Calculated properties

Calculations on the band of the O-H stretch of hydrogen-bonded OH bonded to Si (mixed with the O-H stretch of hydrogen-bonded OH bonded to Ge; the lower in wavenumber of 2 such; one mode per cell) at the reacting site before the step Ge-O-H* + Hf(NMe2)4 → Ge-O-Hf(NMe2)3* + HNMe2 (earlier: GeCl4 binds at O-H and loses Cl as HCl, then H2O replaces the grafted group's Cl with OH, releasing HCl (three times)) on α-cristobalite SiO2(101) with a single-silanol density of 4.9 nm⁻² (in-plane cell area of 1.6 nm²) with rev-vdW-DF2 (remark: such values missed their lab check in r2SCAN+rVV10) yield a band position (harmonic approximation) of 3295 cm^-1.